Calculated properties

A Mo atom (bonded to 6 F, and to 2 Si of the surface) of intact adsorbed MoF6 on bare C54-TiSi2(001) (coverage 0.64 per nm²) was studied in r²SCAN ΔSCF on r²SCAN+rVV10 geometries (remark: its lab check passed, but had no case like this; the thin slab distorts; the surface is metastable, as it has a lower form; partly dissociated, with a bond stretched by over 18%; its calibration, in a metal, may not carry over; at best metastable, as a reacted form is lower; a bond of the surface opens; less sure for a transition metal in a compound), where its Mo 3d5/2 XPS peak position on a Fermi-referenced binding-energy scale calibrated with one measured line equals 229.13 eV.
Within r²SCAN molecular dynamics, the recoil ejection of SiF3 from the surface of (111) face of silicon with every top atom singly terminated by hydrogen and a subsequent HF loading of 5.2 nm⁻² (6.271 eV of recoil energy imparted along the outward normal to the entire SiF₃ moiety, attached via 1 Si–Si bond with its Si lying 1.13 Å beneath the topmost atom, 1.15 nm² simulation cell, 0 K, single run) is found to have a force on SiF₃ at 146.8 fs (positive back toward the surface) of 0.06 eV/Å and a force on SiF₃ at 191.8 fs (positive back toward the surface) of 1.42 eV/Å.
Within r²SCAN+rVV10, NO adsorbed on fluorinated monoclinic HfO2(001), with 7.6 bridging F per nm² (coverage 0.95 per nm², intact) (remark: one of several forms of this termination; the surface is metastable, as it has a lower form) is found to have a Q_Bader(adsorbate), net of 0.01 e, a ΔE_vac on adsorption of -0.27 eV and a magnitude of the net Hirshfeld spin moment on the adsorbate of 0.91 μB.
Within r²SCAN ΔSCF on r²SCAN+rVV10 geometries, an Al atom (in CH4AlO; bonded to O and C, and to 2 O of the surface) of the adsorbed product of the step O-AlMe2* + H2O → O-AlMe(OH)* + CH4 (earlier: AlMe3 monomer binds at O-H and loses Me as CH4) on amorphous InGaZnO₄ with 6.9 OH groups/nm² (at a coverage of 0.86/nm²) (remark: not checked against measurements; one small patch, and a learned potential made the glass; the surface is metastable, as it has a lower form; the product may have lower forms) is found to have an Al 2p3/2 binding energy shift relative to Al bonded to 3 C in gas-phase trimethylaluminum of -1.43 eV, an initial-state part of the Al 2p3/2 shift (relative to Al bonded to 3 C in gaseous AlMe3) of -0.50 eV and a final-state (screening) part of the Al 2p3/2 shift (relative to Al bonded to 3 C in gaseous AlMe3) of -0.93 eV.
Within HSE06+rVV10 on r²SCAN+rVV10 geometries, a single Rh atom on free-standing graphene with a divacancy, 4 rim atoms replaced by N and O in turn (remark: the same calculation in r2SCAN+rVV10 missed its lab check) is found to have an E_bind at the most favourable binding site, free-atom reference, positive when bound of 3.79 eV, a transition-state energy for penetration relative to the free atom of -2.14 eV, an energy relative to an adatom on the pristine sheet at its deepest site of -2.52 eV and an energy of the penetration transition state referenced to the adatom on the pristine sheet of -0.87 eV.
Within r²SCAN with HSE06 band edges, silver at the aluminum position (AgAl) in InAl₃P₄ (space group P4̄3m, #215) (ordered phase of the alloy, optimal growth conditions for incorporation, chemical potentials of 0 eV (Ag) and -1.42 eV (Al) relative to their elemental references) (remark: not checked against measurements) is found to have an E_f(q = +1, EF = E_VBM) of 1.71 eV, an E_f(q = 0, EF = E_VBM) of 2.04 eV and an E_f(q = -2, EF = E_VBM) of 4.29 eV.
a C vacancy near the interface of SiO2 on 4H-SiC(11-20) (3.8 Å into the 4H-SiC from interface 2, at a site bonded to 4 Si) was studied in HISS (remark: one site in one model; a metastable level in HSE06; a nearby site is lower; a lower state of another sort isn't counted; the same calculation in HSE06 missed its lab check), where its (+2/+1) charge transition level above the VBM of 4H-SiC equals 1.80 eV.
Within binary-encounter-Bethe (BEB) theory on Hartree-Fock orbitals with an ωB97M-V threshold, gaseous SnCl2(OiPr) (name: dichloro(isopropoxo)tin) (remark: not checked against measurements) is found to have a k_ion (Maxwellian electrons, kBT = 2 eV) of 3e-16 m³/s, a k_ion (Maxwellian electrons, kBT = 3 eV) of 2.8e-15 m³/s, a k_ion (Maxwellian electrons, kBT = 5 eV) of 2.1e-14 m³/s and a k_ion (Maxwellian electrons, kBT = 10 eV) of 1.2e-13 m³/s.
An N atom (bonded to 5 Ti at 2.03 to 2.15 Å; in the electrode's outer plane) in a stack of TiN(001)/a-Al₂O₃/TiN(001) stack was studied in r²SCAN ΔSCF (remark: atoms' shifts narrowly missed their lab check; one small model of the interface; the stack has a lower, rebuilt form), where its Fermi-level-referenced N 1s binding energy (calibrated with one measured line) equals 396.84 eV and its relative N 1s binding energy (mean line inside the electrode set to zero) equals -0.29 eV.
Within transition-state theory on r²SCAN+rVV10, the reaction Hf(OiPr)4 → Hf(OiPr)3* + OiPr* (Hf(OiPr)4 = tetraisopropoxohafnium) at a full inhibitor layer of acetylacetone (enol) (bound by Hacac → C5H7O2* + ½ H2; 2.7 per nm²), less one molecule per cell, on clean Cu(111) (at a gas pressure of 10 Pa, in a 1.48 nm² simulation cell) (remark: not checked against measurements; a product has no bond to the surface, and might desorb; from a constrained structure, not a true saddle; the inhibitors move aside, over an unknown barrier; with estimated vibrations) is found to have a log kb (base 10, backward reaction, s⁻¹) at 250 °C of -1.1.
Within DFT (LDA), an antiparallel HfSe₂/ZrSe₂ heterobilayer (HfSe₂ on top) sliding from AbC AcB to AbC BaC stacking (stacking order: bottom → top, anions: uppercase, in-plane lattices: strained to match) (remark: not checked against measurements; rough, as the gap is nearly or fully closed; the LDA lacks long-range dispersion) is found to have an interlayer binding energy (in AbC AcB stacking) of 12.22 meV/Å².
CH₃N(C)CH₃* → CH₃N(C)CH₂* + H* on Al/Co-terminated CoAl(110) was studied in optB88-vdW//rev-vdW-DF2 (remark: not checked against measurements), where its reaction energy with each species adsorbed separately equals 0.41 eV.
Within DFT (r2SCAN), the vacancy–hydrogen complex (V_{As}–Hᵢ) in zincblende AlAs (most stable geometry for each charge state) (remark: not checked against measurements) is found to have an ε(0/-1) − Ev of 1.57 eV, a shift per unit pressure of the (0/-1) defect level measured from the valence band edge, ET − EV of -5 meV/GPa and a pressure coefficient of EC − ε(0/-1) of -15 meV/GPa.
Within r²SCAN+rVV10, rock salt Al0.67Sc0.33N with Gd on 4.17% of the cation sites (stress-free, one quasi-random Al30Sc16Gd2N48 cell) (remark: not checked against measurements) is found to have an a-axis lattice parameter of 4.264 Å.
The reaction [C6H5N]H* + HfCl4 → [C6H5N]HfCl3* + HCl at a full inhibitor layer of aniline (bound by aniline → C6H6N* + H*; 1.4 per nm²), less one molecule per cell, on dried non-crystalline SiO₂ featuring exposed, strained Si sites and free OH groups at an areal density of 1.4 nm⁻² (at a gas pressure of 10 Pa, in a 1.45 nm² simulation cell) was studied in transition-state theory on optB88-vdW//r²SCAN+rVV10 (remark: not checked against measurements; an unconfirmed saddle; one patch of a glass that a learned potential made; the slab has a lower form; with estimated vibrations), where its log10 of the net turnover frequency in s⁻¹ at 150 °C, neglecting competing reactions equals -7.6, its log10 of the net turnover frequency in s⁻¹ at 250 °C, neglecting competing reactions equals -4.7 and its log10 of the net turnover frequency in s⁻¹ at 350 °C, neglecting competing reactions equals -4.0.
Na interstitial in a-Si₂N₂O (defect charge +1, ensemble average over cells) was studied in DFT (r2SCAN) (remark: a learned potential made the glass; the guest binds to a flaw of the glass in some cells), where its Na Bader charge, initial configuration of migration equals 0.90 e, its initial-state total magnetic moment for migration equals 0 μB, its distance between Na and the closest neighboring atom in the initial configuration for migration equals 2.28 Å and its elastic strain energy of the glass network at the start of migration equals 0.29 eV.
Within r²SCAN+rVV10, Pca2₁ Hf₀.₅Zr₀.₅O₂ with 3.12% Mg on cation sites, compensated by vacancies on 1.56% of O sites (Zr₁₆Hf₁₅MgO₆₃ SQS (one configuration), (111) film, in-plane strain +2% biaxial, single domain, long axis labelled 1, polarization axis labelled 3 with its sense taken from the fluorite parent) is found to have an electronic (clamped-ion) part of the piezoelectric coefficient e33 of 0.58 C/m2, an ionic contribution to the piezoelectric coefficient e33 of -1.80 C/m2 and a clamped-ion elastic stiffness constant c33 of 417 GPa.
a Si dangling bond (backed by three O) near the interface of SiO2 on Si0.5Ge0.5(001) strained to Si (3.6 Å into the amorphous SiO2 from interface 2, total charge 0, reaction: Si• + HCl → Si-Cl + H) was studied in LC-ωPBE (remark: one path at one site in one model; an end point may not be fully relaxed; not checked against measurements), where its forward energy barrier equals 0.66 eV, its barrier height for the reverse reaction equals 1.09 eV and its EFS − EIS equals -0.43 eV.
the oxidative addition reaction Ru(C₆H₆) + H₂O → RuH(C₆H₆)(OH) in the gas phase was studied in r²SCAN-D4//ωB97X-D3(BJ) (ωB97X-V for some structures) (remark: the same calculation in ωB97M-V missed its lab check on transition metals' reaction enthalpies), where its ΔrH(298 K) equals -184.2 kJ mol⁻¹.
The nitrogen–oxygen complex (Nᵢ–Oᵢ) in 4H-SiC (4H polytype, charge 0, spin 1/2, about Cs symmetry, nucleus: Si with 4 C at 1.84 to 1.89 Å, 2.67 Å from the atom with the most spin, mean of 2 alike) was studied in hybrid DFT (HSE06) (remark: this charge is never the stable one; the isotropic part lacks core polarization), where its eigenvalue of A(²⁹Si) closest to zero equals -72.1 MHz, its ²⁹Si hyperfine parameter A2 (principal values ordered by magnitude) equals -72.6 MHz and its ²⁹Si principal hyperfine coupling constant of largest magnitude equals -120 MHz.
An In atom (bonded to 6 O; 3.61 Å from the defect) at an O vacancy holding two H (charge +2; as one H on metal and a hydroxyl; the missing O was bonded to 2 In, 1 Ga and 1 Zn; nearest metals Ga at 1.7 Å, In at 2.2 Å, Zn at 2.6 Å, In at 2.7 Å and Ga at 3.7 Å) in In-Ga-Zn oxide (amorphous, 1:3:2 metal atomic ratio) was studied in DFT (r2SCAN) (remark: not checked against measurements; a learned potential made the glass; without the cell's charged background, about 0.2 eV higher per unit of positive charge; with the core hole its sign may differ), where its initial-state contribution to the In 1s binding energy shift from the average over In atoms in the defect-free film equals 0.01 eV and its ΔEB(In 1s, initial state) with respect to the same site in the defect-free cell equals 0.01 eV.
Within DFT (LDA), HfO₂:(Lu,Ta) in the polar Pca2₁ phase, on 3.12% and 3.12% of cation sites respectively (σ = 0, Hf₃₀LuTaO₆₄ SQS (one configuration), monodomain, direction 1 = longest axis, direction 3 = +P defined from the fluorite structure) (remark: not checked against measurements) is found to have a piezo coefficient d33 of -2.5 pm/V, a piezo coefficient d31 of -1.6 pm/V, a piezo coefficient d32 of -1.8 pm/V, a piezo coefficient d15 of -1.6 pm/V, a piezo coefficient d24 of 7.5 pm/V and an effective piezoelectric coefficient d33,f of a clamped film along c of -3.66 pm/V.
Within HSE06 on r²SCAN+rVV10 geometries, a SrTiO₃–BaTiO₃ perovskite superlattice with (111) orientation (1 + 1 cation planes per period, cell relaxed to zero stress, R3m) (remark: not checked against measurements) is found to have a computed energy band gap of 3.63 eV.
Silver diffusion by exchange with a vacancy in Mo₂N (space group I4₁/amd, #141) (Mo-site substitutional–vacancy pair, vacancy also on the Mo site) was studied in optB86b-vdW on r²SCAN geometries (remark: not checked against measurements; the host's order may not be its lowest; the perfect host can distort, which makes this less sure; may not be converged with the cell's size), where its Eb(solute–vacancy), with Eb > 0 for attraction equals 0.53 eV.